DFT results

Compound, System, Method, Remark, Initial-state chemical shift of the In 1s binding energy from its mean in the defect-free film [eV], Defect-induced initial-state shift in the In 1s binding energy of the same atom [eV]
amorphous In-Zn oxide (In:Zn = 2:1), "In atom (bonded to 5 O; 3.43 Å from the defect) at an O vacancy holding one H (charge +1; as H on metal; the missing O was bonded to 3 In; nearest metals In at 2.0 Å, In at 2.3 Å, In at 3.4 Å, In at 3.6 Å and In at 3.8 Å)", DFT (r2SCAN), "not checked against measurements; a learned potential made the glass; without the cell's charged background, about 0.2 eV higher per unit of positive charge; with the core hole its sign may differ", -0.18, -0.07
amorphous In2O3, "In atom (bonded to 5 O; 2.72 Å from the defect) at interstitial H (charge -1; as a hydroxyl; nearest metals In at 2.6 Å, In at 2.7 Å, In at 2.7 Å, In at 2.8 Å and In at 2.9 Å)", DFT (r2SCAN), "not checked against measurements; a learned potential made the glass; it may ionize in a larger cell; metals trap two of the electrons, and in HSE06 such forms are almost never as stable as charge +1; includes a lasting rearrangement of the glass; without the cell's charged background, about 0.2 eV higher per unit of positive charge; with the core hole its sign may differ", 0.18, -0.05